Relaxed structures from a DFT study of an O vacancy holding one H in amorphous In-Sn oxide (In:Sn = 9:1)

They can include metastable forms and reference structures, such as a clean host or a free molecule. Learned potentials proposed many of the starting structures, and made any amorphous part.

A periodic cell (HIn54O92Sn6, charge +1), relaxed in r2SCAN:
153
Lattice="12.6085 0 0 0 12.6085 0 0 0 12.6085" pbc="T T T"
O 7.051 7.591 0.027
O 9.09 9.471 0.016
In 6.107 1.709 0.094
O 12.149 8.602 0.108
O 10.224 6.663 0.424
O 5.92 11.105 0.473
In 4.29 9.704 0.71
O 0.218 11.896 0.661
In 12.4 6.414 0.759
In 1.125 9.794 0.794
In 6.031 5.094 0.924
In 8.248 11.22 0.883
In 11.823 2.833 0.981
O 2.767 11.041 0.994
In 2.338 0.512 1.081
O 9.782 3.89 1.246
O 2.005 6.463 1.289
O 7.41 0.473 1.539
O 4.54 1.015 1.53
In 10.596 8.893 1.558
O 6.348 3.149 1.739
O 1.108 2.223 1.777
In 8.631 2.229 1.841
O 4.839 8.143 1.949
In 2.082 4.281 1.953
O 12.512 4.647 1.988
In 7.031 8.198 2.005
In 9.376 5.78 2.099
O 10.697 1.34 2.233
O 9.866 11.076 2.304
O 7.267 5.917 2.416
Sn 5.755 12.201 2.385
O 4.425 5.406 2.465
O 12.284 9.995 2.473
In 11.793 12.058 2.512
O 9.055 7.963 2.629
Sn 3.22 7.115 2.81
O 11.931 7.256 2.761
O 7.205 10.538 2.757
O 2.202 8.86 3.029
O 1.992 0.063 3.144
O 4.624 10.806 3.206
In 4.943 2.71 3.301
O 1.787 5.819 3.745
O 8.845 2.75 3.849
O 2.875 3.202 3.767
In 1.158 1.861 3.939
O 5.909 0.918 3.963
In 12.204 5.439 4.018
In 0.289 8.755 4.029
In 2.736 10.917 4.043
O 10.004 5.674 4.134
In 5.891 5.995 4.108
O 6.753 8.066 4.128
In 8.773 10.946 4.149
O 12.182 0.324 4.406
In 10.511 1.641 4.463
O 12.007 3.204 4.524
In 5.788 9.775 4.695
O 5.431 4.084 4.831
O 4.041 6.883 4.796
In 8.877 7.503 4.768
O 9.736 9.374 5.017
O 9.241 0.054 5.245
In 8.801 4.303 5.233
O 1.075 10.39 5.175
In 2.716 5.068 5.409
O 7.537 5.969 5.505
O 7.002 11.203 5.576
In 7.029 0.835 5.73
O 12.002 7.827 5.662
O 3.945 9.797 5.665
O 3.047 12.507 5.915
O 0.505 5.147 6.051
In 0.769 12.241 6.131
O 1.169 1.846 6.215
O 7.681 2.811 6.256
In 12.178 3.33 6.72
In 4.147 7.985 6.754
O 10.522 1.745 6.875
O 5.299 1.789 6.89
In 5.827 3.908 6.877
In 10.654 9.183 6.879
In 3.146 1.807 6.976
O 3.468 3.978 7.014
O 10.174 4.398 6.958
O 6.272 8.768 6.999
O 9.247 7.452 7.112
O 11.641 11.481 7.129
In 0.448 7.011 7.235
O 2.497 6.625 7.263
Sn 9.83 12.445 7.345
O 5.12 6.159 7.418
In 3.612 11.084 7.385
In 7.144 6.937 7.594
O 7.811 0.285 7.678
In 7.148 10.614 7.722
O 9.26 10.5 7.788
In 8.876 2.923 7.974
O 7.514 4.805 7.985
O 1.745 11.807 8.131
O 12.163 8.809 8.277
O 3.457 9.234 8.336
In 10.031 5.987 8.373
O 5.387 11.643 8.439
Sn 3.578 5.47 8.629
O 12.59 3.191 8.786
In 5.719 1.13 8.865
O 12.034 6.225 8.882
In 0.043 10.818 8.936
O 3.558 1.565 9.1
O 10.102 0.239 9.317
O 7.231 2.489 9.385
O 4.915 4.176 9.45
In 11.575 1.755 9.809
O 7.071 6.842 9.758
O 9.75 2.792 9.866
O 2.266 4.587 9.853
O 7.446 10.299 9.9
In 6.918 4.588 10.014
O 3.569 7.078 10.039
O 0.207 0.053 10.143
In 2.301 0.145 10.087
In 0.199 4.768 10.214
O 9.389 5.41 10.205
O 9.89 8.165 10.219
Sn 3.043 9.172 10.311
O 1.101 9.569 10.318
In 12.068 8.205 10.519
O 11.219 10.444 10.546
O 3.52 11.172 10.544
In 8.51 1.045 10.557
Sn 9.265 10.065 10.645
In 5.663 11.136 10.763
O 6.335 0.482 10.882
In 3.402 3.117 10.949
In 5.619 7.329 11.088
O 4.961 9.231 11.211
O 0.607 6.541 11.355
In 8.719 6.95 11.517
H 5.13 2.909 11.726
In 9.579 3.895 11.704
O 9.183 11.932 11.698
O 2.602 1.319 11.762
In 11.447 12.157 11.773
O 11.194 1.586 11.922
O 11.715 4.199 11.868
In 2.705 6.257 11.927
O 7.575 4.917 11.98
O 4.774 5.735 12.048
O 8.208 2.204 12.289
O 2.686 8.579 12.298
O 2.495 4.185 12.52

A periodic cell (HIn54O92Sn6, charge +1), relaxed in HSE06:
153
Lattice="12.6085 0 0 0 12.6085 0 0 0 12.6085" pbc="T T T"
In 6.114 1.698 0.084
O 12.155 8.615 0.144
O 9.121 9.516 0.099
O 10.238 6.644 0.433
O 5.927 11.092 0.485
In 4.28 9.72 0.703
O 0.184 11.875 0.673
In 12.415 6.453 0.794
In 1.117 9.816 0.825
In 11.818 2.829 0.945
In 6.024 5.071 0.921
In 8.279 11.249 0.934
O 2.757 11.053 0.97
In 2.369 0.525 1.083
O 9.776 3.881 1.207
O 2.01 6.469 1.312
O 7.418 0.484 1.54
O 4.569 0.984 1.504
In 10.603 8.897 1.601
O 1.08 2.207 1.745
O 6.325 3.144 1.721
In 8.657 2.217 1.826
In 2.072 4.269 1.941
O 4.837 8.18 1.945
O 12.512 4.651 1.956
In 7.025 8.165 1.979
In 9.376 5.758 2.084
O 10.698 1.343 2.219
O 7.272 5.918 2.383
O 9.871 11.085 2.364
Sn 5.772 12.192 2.379
O 4.459 5.469 2.478
O 12.282 9.996 2.499
In 11.778 12.061 2.514
O 9.047 7.95 2.617
Sn 3.231 7.117 2.819
O 11.96 7.258 2.798
O 7.21 10.578 2.783
O 2.048 0.088 3.14
O 2.217 8.846 3.061
O 4.626 10.829 3.223
In 4.954 2.683 3.286
O 2.905 3.147 3.639
O 1.808 5.77 3.749
O 8.89 2.771 3.82
In 1.178 1.862 3.911
O 5.922 0.907 3.954
In 12.212 5.42 3.998
In 0.321 8.778 4.05
O 10.002 5.667 4.113
In 5.879 5.993 4.093
O 6.733 8.066 4.101
In 2.767 10.969 4.086
In 8.771 10.935 4.188
O 12.206 0.341 4.382
In 10.526 1.642 4.452
O 12.031 3.205 4.521
In 8.846 7.485 4.733
In 5.793 9.784 4.673
O 5.48 4.068 4.784
O 4.034 6.89 4.821
O 9.69 9.33 5.032
O 9.252 0.054 5.232
In 8.796 4.298 5.216
O 1.101 10.433 5.165
In 2.665 5.181 5.495
O 7.536 5.966 5.48
O 6.996 11.193 5.588
In 7.029 0.82 5.725
O 12.038 7.898 5.695
O 3.984 9.807 5.692
O 3.055 12.506 5.947
O 0.464 5.181 6.058
In 0.775 12.259 6.142
O 1.192 1.856 6.197
O 7.686 2.796 6.218
In 12.173 3.326 6.708
O 10.523 1.743 6.843
In 5.824 3.891 6.813
In 4.174 8 6.777
O 5.298 1.795 6.891
O 10.138 4.369 6.948
In 10.61 9.14 6.891
In 3.152 1.817 6.976
O 3.486 4 6.995
O 6.299 8.747 7.026
O 9.242 7.407 7.146
O 11.66 11.524 7.142
O 2.478 6.636 7.283
In 0.431 7.043 7.262
Sn 9.839 12.453 7.327
In 3.617 11.083 7.408
O 5.094 6.176 7.45
In 7.14 6.911 7.606
O 7.829 0.313 7.656
O 9.252 10.523 7.696
In 7.16 10.599 7.721
In 8.839 2.881 7.951
O 7.439 4.77 7.959
O 1.746 11.786 8.14
O 12.108 8.812 8.304
O 3.469 9.231 8.35
In 10.049 5.933 8.357
O 5.41 11.633 8.434
Sn 3.575 5.479 8.657
O 12.535 3.197 8.772
In 5.71 1.116 8.86
O 12.029 6.215 8.878
In 0.028 10.817 8.932
O 3.557 1.542 9.079
O 10.091 0.243 9.299
O 7.202 2.478 9.377
O 4.861 4.204 9.548
In 11.554 1.757 9.807
O 9.712 2.769 9.838
O 2.236 4.561 9.817
O 7.048 6.803 9.755
O 7.488 10.309 9.911
In 6.888 4.566 9.997
O 0.211 0.06 10.135
In 2.303 0.139 10.086
O 3.543 7.075 10.06
In 0.195 4.774 10.208
O 9.377 5.389 10.18
O 9.892 8.176 10.31
Sn 3.039 9.177 10.316
O 1.098 9.55 10.284
In 8.504 1.024 10.55
O 3.531 11.171 10.527
In 12.063 8.223 10.557
O 11.205 10.454 10.554
Sn 9.264 10.056 10.74
In 5.681 11.121 10.764
O 6.339 0.464 10.873
In 3.387 3.131 10.957
In 5.637 7.339 11.097
O 4.956 9.229 11.205
O 0.585 6.536 11.381
In 8.73 6.894 11.515
H 5.129 2.9 11.737
In 9.563 3.866 11.671
O 9.184 11.935 11.72
O 2.604 1.324 11.752
O 11.694 4.129 11.801
In 11.461 12.156 11.761
O 11.178 1.562 11.905
O 7.556 4.909 11.956
In 2.702 6.29 11.954
O 4.769 5.818 12.115
O 8.203 2.19 12.275
O 2.672 8.604 12.297
O 2.517 4.216 12.52
O 7.101 7.643 12.595

A periodic cell (HIn54O92Sn6, charge +1), relaxed in r2SCAN:
153
Lattice="12.6085 0 0 0 12.6085 0 0 0 12.6085" pbc="T T T"
O 6.984 7.188 0.118
O 12.114 8.623 0.147
O 10.195 6.523 0.417
O 5.895 11.313 0.473
O 0.217 11.872 0.735
In 12.342 6.385 0.781
In 4.343 9.789 0.803
In 1.16 9.74 0.896
O 2.764 11.069 0.944
In 8.162 11.14 0.868
In 11.719 2.787 1.033
In 6.023 5.195 0.951
In 2.189 0.455 1.221
O 9.7 3.807 1.269
O 2.005 6.376 1.359
O 4.24 1.242 1.677
O 6.339 3.122 1.686
In 10.654 8.89 1.699
O 1.035 2.192 1.789
In 2.005 4.203 1.825
In 8.477 2.17 1.916
O 4.867 8.131 1.941
In 7.081 8.113 2.029
O 7.62 0.228 2.08
O 12.483 4.633 2.052
In 9.39 5.7 2.159
O 9.908 10.946 2.193
O 10.679 1.29 2.289
Sn 5.631 12.535 2.274
O 4.416 5.361 2.47
O 7.286 5.831 2.504
O 9.1 7.846 2.625
O 12.354 9.978 2.594
O 7.282 10.177 2.644
In 11.793 12.018 2.593
O 11.904 7.276 2.729
Sn 3.232 7.127 2.822
O 2.282 8.94 2.901
O 4.669 10.964 3.07
In 4.831 2.88 3.237
O 1.855 0.044 3.254
O 2.681 3.431 3.764
O 8.826 2.796 3.89
O 5.767 1.095 3.971
In 1.079 1.918 3.997
O 1.629 6.335 3.998
In 8.734 10.981 4.028
In 12.194 5.478 4.078
In 0.451 8.638 4.064
In 2.797 10.955 4.063
O 10.036 5.666 4.189
In 5.915 5.995 4.174
O 6.743 8.016 4.169
O 12.136 0.322 4.478
In 10.476 1.654 4.471
In 5.836 9.828 4.476
O 11.97 3.216 4.571
O 4.067 6.904 4.766
In 8.883 7.517 4.782
O 5.376 4.112 4.86
O 9.667 9.418 5.012
O 9.25 0.038 5.211
O 1.178 10.314 5.222
In 8.837 4.323 5.319
In 2.646 5.167 5.397
O 6.987 11.261 5.439
O 7.575 5.98 5.532
In 7.01 0.9 5.646
O 4.044 9.844 5.57
O 11.976 7.811 5.656
O 3.044 12.521 5.893
O 0.488 5.123 6.109
In 0.781 12.202 6.104
O 1.162 1.847 6.234
O 7.67 2.845 6.299
In 4.194 8.053 6.699
In 12.172 3.317 6.785
In 10.658 9.191 6.845
O 10.502 1.744 6.9
O 5.289 1.834 6.864
In 5.818 3.951 6.908
In 3.148 1.853 6.959
O 3.425 4.042 6.984
O 6.302 8.811 6.989
O 10.205 4.402 7.065
O 9.285 7.456 7.146
O 11.644 11.461 7.126
O 2.484 6.715 7.238
In 0.402 6.996 7.264
In 3.636 11.099 7.332
Sn 9.828 12.433 7.311
O 5.136 6.229 7.367
O 7.803 0.283 7.602
In 7.168 7.01 7.586
In 7.143 10.655 7.631
O 9.265 10.496 7.811
O 7.602 4.899 7.947
In 8.893 2.899 8.007
O 1.74 11.778 8.101
O 12.158 8.792 8.272
O 3.519 9.272 8.327
O 5.39 11.658 8.376
In 10.001 6.012 8.494
Sn 3.571 5.545 8.557
In 5.751 1.137 8.799
O 0.019 3.14 8.855
In 0.051 10.798 8.931
O 12.031 6.18 8.959
O 3.57 1.557 9.054
O 10.097 0.22 9.307
O 5.003 4.285 9.289
O 7.242 2.531 9.373
O 2.349 4.646 9.847
O 7.054 6.939 9.787
O 7.434 10.328 9.83
In 11.57 1.725 9.868
O 9.749 2.778 9.929
In 7.001 4.71 9.923
In 2.315 0.162 9.974
O 3.582 7.14 10.044
O 9.932 8.142 10.13
O 0.248 0.034 10.19
In 0.278 4.707 10.288
O 9.211 5.436 10.336
Sn 3.083 9.212 10.323
O 1.13 9.544 10.297
In 12.091 8.203 10.526
Sn 9.258 10.068 10.54
O 11.229 10.422 10.542
O 3.546 11.207 10.529
In 8.517 0.963 10.558
In 5.686 11.168 10.728
O 6.375 0.502 10.766
In 3.731 3.396 11.018
In 5.558 7.307 11.107
O 5.018 9.264 11.32
O 0.578 6.534 11.408
In 8.772 7.144 11.587
In 9.529 3.869 11.748
O 9.194 11.839 11.724
O 2.74 1.187 11.835
In 11.459 12.086 11.828
O 11.687 4.155 11.9
O 7.281 4.41 11.946
In 2.653 6.329 11.946
H 3.674 0.957 11.968
O 11.212 1.511 11.961
O 4.676 5.64 12.008
In 6.167 2.416 12.187
O 2.709 8.577 12.327
O 8.238 1.976 12.374
O 2.323 4.173 12.398
O 8.897 9.301 12.463

A periodic cell (HIn54O92Sn6, charge +1), relaxed in HSE06:
153
Lattice="12.6085 0 0 0 12.6085 0 0 0 12.6085" pbc="T T T"
O 8.925 9.347 0.012
O 6.995 7.229 0.098
O 12.124 8.66 0.185
O 10.218 6.566 0.441
O 5.901 11.272 0.492
In 4.328 9.799 0.741
O 0.216 11.898 0.736
In 12.369 6.481 0.829
In 1.156 9.77 0.937
In 8.181 11.184 0.936
In 11.743 2.817 0.984
In 6.035 5.211 0.953
O 2.759 11.066 1.025
In 2.209 0.484 1.235
O 9.693 3.821 1.21
O 1.975 6.531 1.316
O 4.286 1.206 1.649
O 6.331 3.157 1.693
In 10.61 8.924 1.686
O 1.019 2.226 1.798
In 8.514 2.186 1.888
O 4.853 8.206 1.946
O 7.578 0.298 1.986
In 1.967 4.313 1.963
O 12.425 4.678 1.997
In 7.074 8.151 2.015
In 9.395 5.692 2.136
O 10.676 1.325 2.254
O 9.891 10.978 2.274
Sn 5.637 12.497 2.267
O 4.452 5.474 2.458
O 7.299 5.859 2.486
O 9.09 7.855 2.615
O 12.312 10.025 2.571
In 11.756 12.064 2.561
O 7.288 10.213 2.7
Sn 3.231 7.148 2.81
O 11.96 7.309 2.813
O 2.224 8.895 3.012
O 4.674 10.987 3.131
In 4.851 2.809 3.232
O 1.907 0.072 3.257
O 2.78 3.274 3.744
O 1.776 5.851 3.745
O 8.884 2.827 3.845
O 5.808 1.062 3.963
In 1.094 1.902 3.979
In 12.212 5.475 4.065
In 5.883 6.014 4.138
In 0.358 8.785 4.097
In 8.756 10.922 4.11
In 2.818 11.001 4.108
O 10.039 5.672 4.161
O 6.714 8.02 4.152
O 12.144 0.331 4.444
In 10.49 1.656 4.454
In 5.825 9.834 4.489
O 11.995 3.212 4.564
In 8.84 7.484 4.736
O 5.268 4.155 4.84
O 4.009 6.912 4.782
O 9.695 9.328 5.015
O 9.254 0.034 5.186
O 1.171 10.393 5.216
In 8.845 4.323 5.285
In 2.756 5.066 5.364
O 7.557 5.96 5.492
O 6.997 11.228 5.48
O 4.056 9.834 5.606
In 7.014 0.867 5.651
O 12.048 7.846 5.698
O 3.065 12.501 5.915
O 0.506 5.145 6.068
In 0.773 12.236 6.129
O 1.179 1.838 6.221
O 7.658 2.844 6.216
In 4.191 8.031 6.718
In 12.185 3.325 6.754
In 5.824 3.938 6.845
O 10.507 1.726 6.862
In 3.166 1.82 6.938
O 5.307 1.84 6.852
In 10.611 9.104 6.886
O 3.431 4.013 7.023
O 10.168 4.342 7.027
O 6.309 8.766 7.029
O 11.663 11.498 7.146
O 9.271 7.386 7.19
O 2.486 6.695 7.282
In 0.425 6.976 7.28
Sn 9.841 12.428 7.287
O 5.113 6.2 7.385
In 3.646 11.094 7.36
O 7.845 0.35 7.588
In 7.153 6.965 7.6
In 7.158 10.61 7.643
O 9.243 10.512 7.65
In 8.839 2.804 7.946
O 7.536 4.853 7.915
O 1.743 11.743 8.106
O 12.103 8.775 8.313
O 3.534 9.265 8.332
O 5.437 11.627 8.372
In 10.009 5.899 8.452
Sn 3.554 5.522 8.587
In 5.729 1.123 8.797
O 12.593 3.152 8.82
O 12.017 6.132 8.907
In 0.037 10.792 8.92
O 3.585 1.425 8.967
O 10.088 0.204 9.29
O 7.198 2.524 9.345
O 4.948 4.326 9.418
In 11.549 1.733 9.833
O 7.045 6.886 9.79
O 9.704 2.742 9.862
O 2.334 4.675 9.928
In 6.983 4.665 9.902
O 7.516 10.344 9.862
In 2.318 0.15 9.981
O 3.567 7.149 10.065
O 0.25 0.05 10.159
In 0.258 4.72 10.266
O 9.22 5.403 10.301
O 9.921 8.173 10.271
Sn 3.081 9.221 10.308
O 1.13 9.538 10.257
In 8.512 0.928 10.542
O 3.564 11.201 10.528
In 12.082 8.241 10.563
O 11.224 10.442 10.568
Sn 9.267 10.059 10.716
In 5.713 11.15 10.709
O 6.391 0.479 10.752
In 5.553 7.293 11.089
In 3.784 3.567 11.201
O 5.032 9.254 11.281
O 0.523 6.552 11.408
In 8.767 7.047 11.587
In 9.521 3.811 11.694
O 2.702 1.178 11.84
O 11.659 4.09 11.807
O 9.212 11.857 11.778
In 11.503 12.118 11.803
O 11.199 1.516 11.924
O 7.284 4.447 11.933
In 2.612 6.381 11.946
H 3.652 1.048 11.961
O 4.653 5.678 12.048
In 6.173 2.413 12.209
O 8.235 1.998 12.329
O 2.699 8.645 12.301
O 2.342 4.255 12.541

A periodic cell (HIn54O92Sn6, charge +1), relaxed in r2SCAN:
153
Lattice="12.6085 0 0 0 12.6085 0 0 0 12.6085" pbc="T T T"
O 7.803 1.483 0.034
O 7.033 7.141 0.098
O 12.08 8.547 0.107
O 10.219 6.205 0.249
O 2.917 3.868 0.264
H 3.711 4.416 0.38
O 5.957 11.271 0.479
O 0.198 11.808 0.624
In 12.398 6.434 0.804
In 1.147 9.739 0.805
In 4.357 9.769 0.807
In 8.149 11.108 0.792
In 6.17 5.08 0.905
O 2.77 11.036 0.871
In 2.294 0.498 1.014
In 11.686 2.65 1.018
O 9.701 3.651 1.212
O 2.024 6.284 1.231
O 4.455 1.086 1.427
In 10.612 8.928 1.621
O 1 2.171 1.794
O 6.299 3.092 1.771
In 8.442 2.063 1.933
O 4.864 8.097 1.916
O 12.351 4.607 1.956
In 7.104 8.025 1.998
In 1.868 4.198 2.065
In 9.444 5.579 2.125
O 9.911 10.922 2.09
O 10.657 1.213 2.324
Sn 5.7 12.412 2.331
O 7.711 0.03 2.394
O 4.522 5.352 2.491
O 7.353 5.753 2.506
O 9.171 7.738 2.528
O 12.345 9.966 2.5
In 11.809 12.007 2.495
O 7.301 10.05 2.572
Sn 3.259 7.032 2.755
O 11.976 7.236 2.752
O 2.237 8.788 2.904
O 1.969 0.021 3.079
O 4.672 10.864 3.064
In 4.848 2.871 3.299
O 1.78 5.765 3.723
O 2.776 3.178 3.808
O 8.83 2.742 3.883
In 8.688 11.01 3.932
O 5.686 1.044 3.985
In 1.12 1.777 3.969
In 0.394 8.713 4.018
In 12.193 5.435 4.081
O 6.763 7.927 4.132
In 2.812 10.982 4.069
O 10.037 5.608 4.171
In 5.909 5.939 4.168
O 12.182 0.249 4.419
In 10.492 1.592 4.482
O 12.005 3.159 4.537
In 5.821 9.708 4.487
In 8.888 7.466 4.736
O 4.005 6.87 4.764
O 5.186 4.146 4.987
O 9.625 9.413 4.957
O 1.16 10.33 5.175
O 9.245 12.594 5.227
In 8.839 4.26 5.319
In 2.785 5.017 5.391
O 6.963 11.188 5.378
O 7.566 5.905 5.526
In 7.01 0.847 5.615
O 11.996 7.782 5.585
O 4.017 9.783 5.568
O 3.006 12.459 5.864
O 0.503 5.125 6.063
In 0.732 12.175 6.127
O 1.143 1.779 6.228
O 7.669 2.789 6.318
In 12.189 3.285 6.737
In 4.16 7.974 6.705
O 10.478 1.736 6.836
O 5.261 1.783 6.846
In 10.624 9.205 6.79
O 6.284 8.72 6.933
In 3.125 1.781 6.966
In 5.843 3.882 6.989
O 3.298 3.956 7.109
O 10.217 4.384 7.052
O 9.258 7.458 7.056
O 11.573 11.432 7.096
In 0.439 7.004 7.198
O 2.491 6.625 7.295
In 3.58 11.036 7.326
Sn 9.782 12.44 7.343
O 5.113 6.147 7.387
O 7.725 0.16 7.544
In 7.141 6.926 7.595
In 7.109 10.574 7.583
O 9.261 10.46 7.943
O 7.61 4.838 7.993
In 8.945 2.883 8.051
O 1.702 11.756 8.1
O 12.154 8.789 8.174
O 3.46 9.203 8.31
O 5.348 11.566 8.319
In 10.019 6.052 8.403
Sn 3.584 5.444 8.621
In 5.787 1.032 8.738
O 12.589 3.115 8.808
O 12.059 6.222 8.908
In 0.008 10.777 8.902
O 3.544 1.48 9.059
O 9.993 0.388 9.281
O 7.268 2.438 9.32
O 5.023 4.151 9.263
O 7.03 6.841 9.794
O 7.317 10.121 9.77
In 2.221 0.115 10.043
In 7.008 4.568 9.989
O 3.608 7.091 10.026
O 9.921 8.108 10.001
O 0.109 0.023 10.132
In 11.538 1.837 10.063
O 9.673 2.849 10.074
O 2.419 4.611 10.117
In 0.286 4.711 10.147
O 9.288 5.505 10.232
Sn 3.046 9.172 10.306
O 1.082 9.488 10.265
Sn 9.205 10.033 10.357
In 12.056 8.146 10.454
O 11.184 10.357 10.461
O 3.497 11.151 10.476
O 6.303 0.413 10.687
In 8.47 1.057 10.71
In 5.643 11.099 10.659
In 3.622 2.922 10.89
In 5.58 7.288 11.13
O 4.974 9.227 11.336
O 0.556 6.441 11.388
In 8.778 7.155 11.518
O 9.101 11.744 11.59
O 2.377 1.336 11.696
O 11.866 3.771 11.684
In 9.722 4.158 11.758
In 2.669 6.314 11.85
In 11.384 11.986 11.758
O 7.498 4.374 11.971
O 10.927 1.346 12.054
O 4.702 5.664 12.097
O 2.656 8.529 12.283
In 5.792 2.001 12.419
O 8.972 9.232 12.373

A periodic cell (HIn54O92Sn6, charge +1), relaxed in HSE06:
153
Lattice="12.6085 0 0 0 12.6085 0 0 0 12.6085" pbc="T T T"
O 7.002 7.288 0.085
O 8.98 9.327 0.053
O 12.104 8.554 0.165
O 2.935 3.857 0.256
H 3.705 4.443 0.322
O 10.208 6.274 0.291
O 5.956 11.204 0.502
O 0.193 11.82 0.679
In 12.369 6.409 0.792
In 4.335 9.756 0.757
In 6.147 5.126 0.903
In 1.155 9.716 0.885
O 2.756 11.028 0.87
In 8.177 11.143 0.938
In 2.292 0.495 1.014
In 11.714 2.682 0.993
O 9.711 3.682 1.177
O 2.019 6.27 1.206
O 4.477 1.071 1.368
O 6.263 3.138 1.73
In 10.602 8.917 1.669
O 1.011 2.182 1.779
In 8.425 2.131 1.86
O 4.853 8.152 1.942
In 1.886 4.201 2.044
O 12.377 4.608 1.981
In 7.106 8.091 2.002
In 9.424 5.599 2.099
O 7.638 0.164 2.205
O 10.674 1.229 2.263
O 9.893 10.929 2.275
Sn 5.677 12.404 2.3
O 4.528 5.412 2.483
O 7.341 5.785 2.477
O 12.323 9.968 2.526
In 11.761 11.999 2.511
O 9.139 7.752 2.563
Sn 3.248 7.036 2.738
O 7.278 10.12 2.694
O 11.98 7.229 2.771
O 2.189 8.744 2.85
O 2.081 0.108 3.1
O 4.652 10.908 3.099
In 4.859 2.864 3.29
O 1.801 5.756 3.702
O 8.848 2.741 3.824
O 2.796 3.186 3.776
O 5.698 1.037 3.959
In 1.124 1.793 3.951
In 12.199 5.426 4.046
In 0.41 8.734 4.027
O 10.032 5.59 4.139
In 5.893 5.964 4.146
O 6.739 7.941 4.139
In 8.724 10.909 4.083
In 2.86 11.101 4.147
O 12.199 0.255 4.396
In 10.49 1.58 4.419
O 12.001 3.124 4.535
In 5.807 9.735 4.461
In 8.857 7.417 4.718
O 3.994 6.874 4.769
O 5.206 4.153 4.947
O 9.676 9.292 4.958
O 1.194 10.384 5.134
O 9.242 0 5.192
In 8.819 4.237 5.256
In 2.782 5.035 5.375
O 6.956 11.174 5.415
O 7.561 5.885 5.5
In 6.981 0.83 5.616
O 12.08 7.852 5.642
O 4.051 9.785 5.601
O 3.045 12.461 5.926
O 0.484 5.121 6.021
In 0.727 12.178 6.147
O 1.155 1.764 6.22
O 7.644 2.783 6.253
In 12.184 3.272 6.707
In 4.194 7.962 6.714
In 10.607 9.125 6.817
O 10.469 1.695 6.866
O 5.255 1.79 6.862
In 5.826 3.881 6.945
In 3.125 1.787 6.976
O 10.183 4.306 6.972
O 6.296 8.679 7.03
O 3.304 3.958 7.075
O 9.264 7.379 7.104
O 11.603 11.451 7.125
In 0.458 6.986 7.217
O 2.497 6.611 7.295
Sn 9.769 12.409 7.3
O 5.111 6.123 7.398
In 3.593 11.015 7.365
O 7.72 0.216 7.535
In 7.156 6.882 7.623
In 7.127 10.549 7.603
O 9.21 10.478 7.627
In 8.883 2.831 7.991
O 7.565 4.786 7.984
O 1.704 11.703 8.105
In 10.073 5.918 8.323
O 12.068 8.746 8.266
O 3.458 9.177 8.31
O 5.382 11.53 8.347
Sn 3.567 5.43 8.617
In 5.781 1.01 8.741
O 12.555 3.103 8.788
O 12.078 6.127 8.837
In 12.588 10.743 8.91
O 3.54 1.45 9.049
O 9.961 0.274 9.274
O 7.239 2.426 9.321
O 4.976 4.141 9.284
O 7.03 6.77 9.81
O 7.465 10.21 9.844
In 11.497 1.719 9.873
In 2.233 0.081 10.035
O 9.675 2.777 9.987
In 6.95 4.503 9.974
O 3.597 7.072 10.02
O 2.385 4.593 10.096
O 0.127 12.593 10.097
In 0.252 4.69 10.162
O 9.414 5.43 10.162
O 1.079 9.475 10.248
O 9.879 8.132 10.277
Sn 3.037 9.17 10.292
In 12.029 8.18 10.543
O 11.163 10.389 10.54
O 3.518 11.135 10.459
O 6.318 0.385 10.698
In 8.457 1 10.666
Sn 9.21 9.997 10.73
In 5.676 11.071 10.66
In 3.587 2.911 10.886
In 5.568 7.275 11.11
O 4.974 9.212 11.276
O 0.539 6.473 11.363
In 8.694 6.909 11.5
O 2.377 1.3 11.683
In 9.722 4.037 11.696
O 11.851 3.949 11.789
In 2.642 6.346 11.834
O 9.149 11.819 11.757
In 11.449 12.052 11.778
O 11.063 1.433 11.947
O 7.591 4.71 11.927
O 4.683 5.695 12.116
O 2.67 8.541 12.265
In 5.767 2.002 12.384
O 7.852 1.822 12.471
